Computed values

[DFT-r2SCAN] AgCoS2 (space group R-3m): mean longitudinal polar phonon = 19 meV
[DFT-r2SCAN] Ba3PtO4 (space group I4/mmm): strongest infrared line = 488 cm-1, strongest infrared line's intensity = 3650 km/mol, total infrared intensity = 5417 km/mol, highest polar longitudinal frequency = 609 cm-1
[r2SCAN with spin–orbit coupling] Cu2MgSiSe4 (space group Pmn21), CB electrons: Seebeck coefficient at 600 K (doping 1e+18 per cm³) = -367 μV/K, Seebeck coefficient at 600 K (doping 1e+19 per cm³) = -185 μV/K, Seebeck coefficient at 600 K (doping 1e+20 per cm³) = -93 μV/K
[HSE06 with spin–orbit coupling] C6H8AgIN2 (space group P-1), hole carriers: highest power factor over relaxation time (300 K) = 9.7 ×10¹⁰ W/(m K² s), highest power factor over relaxation time (600 K) = 13 ×10¹⁰ W/(m K² s), highest power factor over relaxation time (900 K) = 14 ×10¹⁰ W/(m K² s)
[r2SCAN with spin–orbit coupling] Y2S3 (space group Pnma) (remark: The undoped crystal's own electrons and holes change the coefficient by 10 μV/K or more up to 10¹⁸ per cm³ at 900 K, and the second set's often at heavier doping and lower temperature too. Those values hang on the gap, and on giving electrons and holes the same relaxation time. r2SCAN usually makes a gap too narrow. HSE06 gives these bands a gap of 1.44 eV): undoped Seebeck coefficient (600 K) = -324 μV/K, undoped Seebeck coefficient (900 K) = -295 μV/K
[DFT-r2SCAN] DyMgSn (space group I4/mmm): rms displacement along one axis at 0 K (Dy) = 0.035 Å, rms displacement along one axis at 0 K (Mg) = 0.060 Å, rms displacement along one axis at 0 K (Sn) = 0.037 Å
[r2SCAN with spin–orbit coupling] AgOCN (space group P21/m), hole carriers: Seebeck coefficient at 300 K (doping 1e+18 per cm³) = 657 μV/K, Seebeck coefficient at 300 K (doping 1e+19 per cm³) = 459 μV/K, Seebeck coefficient at 300 K (doping 1e+20 per cm³) = 264 μV/K, Seebeck coefficient at 300 K (doping 1e+21 per cm³) = 95 μV/K
[DFT-r2SCAN] YF3 (space group P-3c1): vibrational free energy (50 K) = 51 meV/atom, vibrational free energy (100 K) = 49 meV/atom, vibrational free energy (200 K) = 38 meV/atom, vibrational free energy (298 K) = 19 meV/atom, vibrational free energy (600 K) = -81 meV/atom, vibrational free energy (1000 K) = -270 meV/atom
[r2SCAN+U and HSE06] double perovskite Ba2MnMoO6: strongest infrared line = 557 cm-1, strongest infrared line's intensity = 4205 km/mol, total infrared intensity = 12108 km/mol, highest polar longitudinal frequency = 712 cm-1
[DFT-r2SCAN] Sr(OH)Br (space group C2/m): highest phonon frequency = 3793 cm-1, highest longitudinal phonon frequency at gamma = 3793 cm-1, mean phonon frequency = 532 cm-1, Debye temperature of the mean phonon frequency = 1020 K, widest phonon gap = 3142 cm-1, zero point energy = 98.8 meV/atom
[DFT-r2SCAN] AcHS (space group P63/mmc), at T = 600 K: cubic forces at classical thermal displacements percent of harmonic = 23, four phonon percent of heat carrying phonons scattering = 13, tunnelling percent of conductivity = 3
[r2SCAN+U] Ag4Ni3Sb2O10 (space group C2/m): isochoric specific heat at 298 K = 0.368 J/(g K)